Simulation summary

Compound & Space group & Case & Functional & Remark & Result & measured \\
\hline
(0001)-oriented rhombohedral PPt$_{4}$ surface & #166 & - & DFT (r2SCAN) & - & workfunction 5.38 eV & - \\
tetragonal LaLiSi & #129 & - & optB86b-vdW & - & theoretical density 4.32 g/cm3; energy relative to competing phases 14 meV per atom; N(E$_{F}$) 0.35 per eV per atom & - \\
orthorhombic Al$_{2}$O$_{6}$W & #60 & - & DFT (r2SCAN) & - & incompressibility 238 GPa & - \\
orthorhombic BeSe$_{2}$Zn & #29 & - & DFT (r2SCAN) & - & formation energy per atom -0.88 eV per atom & - \\
monoclinic Co$_{2}$Hf$_{2}$Na$_{5}$O$_{24}$TlV$_{6}$ & #5 & - & DFT (r2SCAN) & - & theoretical density 4.67 g/cm3; energy relative to competing phases 5 meV per atom; atomisation energy per atom 5.66 eV per atom & - \\
KSc2V4Si8O24 & C2/m & - & DFT (r2SCAN) & - & theoretical density 3.28 g/cm3; atomisation energy per atom 6.34 eV per atom; N(E$_{F}$) 0.232 per eV per atom & - \\
LiBa2Sn & Pnma & (001) surface & PET-MAD, on structures that it relaxed and DFT didn't & on (001), next to Ba and Sn & E$_{a}$(N$_{2}$(g) dissociative adsorption, MLIP//MLIP) 1.16 eV; activation energy for N$_{2}$* dissociation (ML potential energies and geometries) 2.49 eV; transition-state energy E$_{TS}$ for dissociative adsorption of N$_{2}$ (ML force field for both relaxation and energies) 1.16 eV & - \\
tetragonal GaIn$_{2}$LaN$_{4}$ & #121 & - & hybrid DFT (HSE06) & - & calculated band gap 1.56 eV & - \\
tetragonal Ba$_{2}$LiOs$_{6}$Si$_{6}$Y$_{2}$ & #139 & - & DFT (r2SCAN) & - & formation energy per atom -0.62 eV per atom & - \\
tetragonal AsCaSn & #129 & - & DFT-PBEsol & - & theoretical density 4.92 g/cm3; N(E$_{F}$) 0.24 per eV per atom & - \\
orthorhombic Hf$_{2}$O$_{6}$Sn & #60 & - & DFT (r2SCAN) & - & formation energy per atom -3.12 eV per atom & - \\
double perovskite Ba$_{2}$CaMoO$_{6}$ & - & - & DFT (r2SCAN) & - & theoretical density 5.70 g/cm3; energy relative to competing phases -47 meV per atom; atomisation energy per atom 5.82 eV per atom & - \\
trigonal Ge$_{2}$MgTe$_{2}$ & #164 & - & r2SCAN+rVV10 & - & net spin moment 0.00 Bohr magnetons per atom & - \\
cubic Cu$_{3}$O$_{12}$Ta$_{2}$Ti$_{2}$ & #201 & - & r2SCAN+U & - & incompressibility 234 GPa & - \\
orthorhombic Ge$_{3}$Ir$_{3}$Ni$_{2}$ & #55 & - & DFT-PBEsol & - & calculated band gap 0.00 eV & - \\
(100)-oriented monoclinic AlCoLaO$_{6}$Y surface & #4 & ISPIN = 1 & DFT (r2SCAN) & - & surface energy σ 1.66 J/m² & - \\
monoclinic CuO$_{3}$V & #12 & - & DFT (r2SCAN) & - & calculated E$_{g}$^dir 0.83 eV & - \\
Cs2Ru8Ir4Al7Ge3Si2 & P4mm & - & r2SCAN+rVV10 & - & theoretical density 8.47 g/cm3; energy relative to competing phases 165 meV per atom; atomisation energy per atom 5.68 eV per atom; N(E$_{F}$) 0.58 per eV per atom & - \\
orthorhombic GaLiS$_{2}$ & #33 & - & DFT (r2SCAN) & - & rigidity modulus 24 GPa; Young's modulus 62 GPa & - \\
triclinic Ag$_{7}$Ga$_{8}$MoS$_{12}$Te$_{4}$ & #1 & - & r2SCANh & - & maximum on-site magnetic moment 2.82 μB; magnetic polarization J 0.00 T & - \\
hexagonal O$_{2}$SY$_{2}$ & - & - & DFT (r2SCAN) & - & theoretical density 4.89 g/cm3; energy relative to competing phases -105 meV per atom; atomisation energy per atom 6.89 eV per atom & density 4.9 g/cm³ (hexagonal) \\
trigonal Cs$_{9}$K$_{3}$Mn$_{2}$O$_{24}$W$_{4}$ & #164 & - & r2SCAN+U & - & volume 21.4 Å3/atom & - \\
orthorhombic Au$_{4}$BaY$_{4}$ & #71 & - & DFT (r2SCAN) & - & net spin moment 0.00 Bohr magnetons per atom & - \\
rhombohedral BaCl$_{6}$Cs$_{4}$ & #167 & - & DFT (r2SCAN) & - & net spin moment 0.00 Bohr magnetons per atom & - \\
tapiolite-(Mn) (MnO$_{6}$Ta$_{2}$) & - & - & r2SCAN+U & - & maximum on-site magnetic moment 4.20 μB; magnetic polarization J 0.00 T; energetic preference for ferromagnetism over the lowest-lying alternative ordering -5 meV per magnetic atom & - \\
(111)-oriented cubic HfZn surface & #221 & - & DFT (r2SCAN) & - & surface energy σ 2.10 J/m² & - \\
(100)-oriented monoclinic GeIr$_{5}$ surface & #12 & slab: large & DFT (r2SCAN) & - & adsorption energy of H$_{2}$O calculated with the r²SCAN functional -0.52 eV; adsorption energy of NH$_{3}$ calculated with the r²SCAN functional -1.15 eV; E$_{ads}$(H$_{2}$O) − E$_{ads}$(NH$_{3}$) (r2SCAN) 0.63 eV & - \\
(10$\bar{1}$)-oriented monoclinic Bi$_{4}$NiRh surface & #10 & ISPIN = 1 & DFT (r2SCAN) & - & surface energy σ 0.74 J/m² & - \\
cubic Al$_{2}$NiRh & #225 & - & r2SCAN+rVV10 & - & incompressibility 196 GPa & - \\
SrZnGe & P63/mmc & - & DFT (r2SCAN) & - & volume 24.6 Å3/atom & - \\
rhombohedral AgNdS$_{2}$ & #166 & - & r2SCAN+rVV10 & - & volume 22.3 Å3/atom & - \\
monoclinic Nb$_{4}$O$_{26}$SnTi$_{7}$ & #10 & - & DFT (r2SCAN) & - & volume 12.9 Å3/atom & - \\